According to r²SCAN, interstitial Ar in MgAl2O4 spinel in Fd-3m (remark: the guest may have taken a host atom's site; this charge state isn't settled) has a distance from the Ar atom to its nearest neighbour, Mg (charge +3) of 2.49 Å.